Task: estimate the HSE06 result for Ba₂VS₂Se₂ (space group I4/mmm).
Answer: V/N 26 Å³/atom

Task: estimate the LDA result for GaAl2As2Sb (space group I-4m2).
Answer: calculated direct band gap 0.976 eV